crystal & symmetry & method & result \\
\hline
Am$_2$ZrTiO$_6$ & I4/m & r²SCAN+U & average net Bader charge per Am atom 1.69 e; average net Bader charge per Zr atom 2.56 e; average net Bader charge per Ti atom 2.29 e; average net Bader charge per O atom -1.37 e \\
Nb2Cr3Mn & R-3m & r2SCAN & average net Bader charge per Nb atom 0.73 e; average net Bader charge per Cr atom -0.31 e; average net Bader charge per Mn atom -0.53 e \\
BaTiNiP$_2$ & I$\bar{4}$m2 & r2SCAN & average net Bader charge per Ba atom 1.35 e; average net Bader charge per Ti atom 1.50 e; average net Bader charge per Ni atom -0.07 e; average net Bader charge per P atom -1.39 e \\
La$_6$P$_3$SeS$_2$ & C2/m & r²SCAN+rVV10 & average net Bader charge per La atom 1.65 e; average net Bader charge per P atom -1.83 e; average net Bader charge per Se atom -1.42 e; average net Bader charge per S atom -1.48 e \\
CaZr$_4$Ru$_5$ & P4/mmm & r2SCAN & average net Bader charge per Ca atom 1.23 e; average net Bader charge per Zr atom 1.55 e; average net Bader charge per Ru atom -1.49 e \\
HgCdTe$_2$ & Pbcn & r²SCAN+rVV10 & average net Bader charge per Hg atom 0.15 e; average net Bader charge per Cd atom 0.57 e; average net Bader charge per Te atom -0.36 e \\
Ti3CS3 & P21/m & r2SCAN & average net Bader charge per Ti atom 1.73 e; average net Bader charge per C atom -2.02 e; average net Bader charge per S atom -1.06 e \\
Mg4AgZn2 & R-3m & r2SCAN & average net Bader charge per Mg atom 1.46 e; average net Bader charge per Ag atom -1.69 e; average net Bader charge per Zn atom -2.08 e \\